1. BaAu₂F₁₂ in #115: r²SCAN+rVV10 and r²SCAN frequency of the strongest IR mode 630 1/cm, integrated IR intensity (strongest peak) 630 km/mol, total integrated IR intensity 1621 km/mol, maximum polar-mode LO frequency ωLO 672 1/cm
2. BaZnAlF₇ in #14: DFT (r2SCAN) frequency of the strongest IR mode 588 1/cm, integrated IR intensity (strongest peak) 414 km/mol, total integrated IR intensity 2726 km/mol, maximum polar-mode LO frequency ωLO 676 1/cm
3. MnFe(PO₄)₂ in #11: r²SCAN+U and HSE06 frequency of the strongest IR mode 1079 1/cm, integrated IR intensity (strongest peak) 2325 km/mol, total integrated IR intensity 11922 km/mol, maximum polar-mode LO frequency ωLO 1229 1/cm
4. α-lithium orthoborate: DFT (r2SCAN) frequency of the strongest IR mode 1273 1/cm, integrated IR intensity (strongest peak) 920 km/mol, total integrated IR intensity 4060 km/mol, maximum polar-mode LO frequency ωLO 1406 1/cm
5. K₂Ti(IO₃)₆ in #148: DFT (r2SCAN) frequency of the strongest IR mode 620 1/cm, integrated IR intensity (strongest peak) 8790 km/mol, total integrated IR intensity 25809 km/mol, maximum polar-mode LO frequency ωLO 830 1/cm
6. Sm2NiMnO6 in P21/c: r²SCAN+U and HSE06 frequency of the strongest IR mode 452 1/cm, integrated IR intensity (strongest peak) 1187 km/mol, total integrated IR intensity 8739 km/mol, maximum polar-mode LO frequency ωLO 689 1/cm
7. Sr₄Sn₄O₁₁ in #1: DFT (r2SCAN) frequency of the strongest IR mode 594 1/cm, integrated IR intensity (strongest peak) 1968 km/mol, total integrated IR intensity 15826 km/mol, maximum polar-mode LO frequency ωLO 738 1/cm
8. barium copper sulfur fluoride in #129: DFT (r2SCAN) frequency of the strongest IR mode 148 1/cm, integrated IR intensity (strongest peak) 425 km/mol, total integrated IR intensity 1106 km/mol, maximum polar-mode LO frequency ωLO 374 1/cm
9. SrLaAuTeSe₂ in #63: r²SCAN+rVV10 and r²SCAN frequency of the strongest IR mode 131 1/cm, integrated IR intensity (strongest peak) 403 km/mol, total integrated IR intensity 1192 km/mol, maximum polar-mode LO frequency ωLO 189 1/cm
10. SrZnAsO in P-3m1: DFT (r2SCAN) frequency of the strongest IR mode 349 1/cm, integrated IR intensity (strongest peak) 999 km/mol, total integrated IR intensity 2057 km/mol, maximum polar-mode LO frequency ωLO 491 1/cm
11. bismuth bromide in #12: r²SCAN+rVV10 and r²SCAN frequency of the strongest IR mode 95 1/cm, integrated IR intensity (strongest peak) 244 km/mol, total integrated IR intensity 596 km/mol, maximum polar-mode LO frequency ωLO 186 1/cm
12. SrFeSbO₅ in #15: r²SCAN+U and HSE06 frequency of the strongest IR mode 662 1/cm, integrated IR intensity (strongest peak) 1022 km/mol, total integrated IR intensity 6066 km/mol, maximum polar-mode LO frequency ωLO 812 1/cm
13. CoInTeO₆ in #149: r²SCAN+U frequency of the strongest IR mode 533 1/cm, integrated IR intensity (strongest peak) 2427 km/mol, total integrated IR intensity 5405 km/mol, maximum polar-mode LO frequency ωLO 742 1/cm
14. Co₄Ta₂O₉ in #165: r²SCAN+U and HSE06 frequency of the strongest IR mode 586 1/cm, integrated IR intensity (strongest peak) 2670 km/mol, total integrated IR intensity 13216 km/mol, maximum polar-mode LO frequency ωLO 783 1/cm
15. TiMnPtAl in F-43m: DFT (r2SCAN) frequency of the strongest IR mode 270 1/cm, integrated IR intensity (strongest peak) 3068 km/mol, total integrated IR intensity 4068 km/mol, maximum polar-mode LO frequency ωLO 360 1/cm
16. cobalt ultraphosphate in #14: r²SCAN+U and HSE06 frequency of the strongest IR mode 926 1/cm, integrated IR intensity (strongest peak) 2029 km/mol, total integrated IR intensity 11814 km/mol, maximum polar-mode LO frequency ωLO 1415 1/cm